First-principles data

With r2SCAN+rVV10, we obtain for Cd-substituted Pbca ZrO2 (antipolar orthorhombic), Cd/(all cations) = 9.38%, compensating O vacancy site fraction = 4.69% (stress-free, one quasi-random Zr29Cd3O61 cell) a crystal volume per cation-sublattice site of 33.89 Å³.